Calculated properties

monoclinic Al4CuPt (C2/m, #12) by SG4 → density of electronic states g(E) within roughly 0.4 eV on either side of the Fermi level 0.341 states/eV per atom
tetragonal InAgMg2Ba (I4mm, #107), Zn_{Ag}, 20% Zn-doped by rVV10 → density of electronic states g(E) within roughly 0.4 eV on either side of the Fermi level 0.709 states/eV per atom
tetragonal GaAu2CaGe (100) surface (P4/nmm, #129), 4.3 Å slab by WC → work function Φ 3.81 eV
tetragonal Pd2YGe2 (I4/mmm, #139) by PBEsol → volume per atom 17.8 A^3/atom
monoclinic ordered SrAl0.5In0.5 (Cm, #8) by PBEsol (remark: doubtful: the cell and its end members may not have kept one structure) → mixing energy relative to SrAl and SrIn in the R-3m structure 22.70 meV/atom
orthorhombic SrBaGe3 (001) surface (Cmcm, #63), 8.4 Å slab by PBEsol → surface formation energy 0.59 J m⁻²
hexagonal Bi3Ga3Sc10 (P-62m, #189), Bi_{i}^0, calculated in a cell of 32 atoms by HSE06 → density of electronic states g(E) within roughly 0.4 eV on either side of the Fermi level 0.567 states/eV per atom
AgCuZnGeTe4 (I-4), Ga substituting for Zn, 1 in 5 by vdW-DF2 (remark: doubtful: it includes the strain energy of another functional's geometry) → substitution energy 0.05 eV